RuMnO3 (R3c) / PBE / average volume per atom: 10.3 Å3/atom
Bi4Sb2Te9 (C2/m), sheet, layer count 2 / PBE+D3(BJ) / ionization potential: 4.86 eV
PtSn2S2Se4 (Cm), sheet, layer count 2 / vdW-DF-cx (remark: doubtful) / electron affinity: 5.04 eV
AgCu3Br4 (P-42m), -2% biaxial strain in the (001) plane, indexed on the ordered cell / PBE / a-axis lattice constant: 5.768 angstrom / c lattice constant: 6.022 angstrom